Simulation summary

[r2SCAN+rVV10] NiAl (110)/Ca-terminated orthorhombic perovskite-type CaSnO3 (010) (remark: this method failed its lab check): interfacial work of separation = 1.24 J m-2, W_adh (upper limit 2 × metal surface energy) = 1.24 J m-2, contact angle θ = 112 degrees
[HSE06 + spin-orbit coupling] GaAs0.625P0.375/Ge on Ge(110): valence band offset E_v(GaAs0.625P0.375) − E_v(Ge) = -0.697 eV, calculated band gap E_g of GaAs0.625P0.375 = 1.552 eV, calculated band gap E_g of Ge = 0.716 eV
[r2SCAN+rVV10] Ni (110) on a La2SiO5 (100) substrate: minimum atom–atom distance between film and substrate = 2.00 Å, interface dipole Δ = 1.91 eV
[DFT (r2SCAN)] Se dopant on the interfacial As site of the TiN(001)/In0.5Ga0.5As(001) contact, 1.44·10¹⁴ at./cm² (remark: the Fermi level reaches a band edge; an idealized interface; this method failed its lab check on Si and Ge): Φ_Bn = -0.10 eV, hole Schottky barrier height = 0.39 eV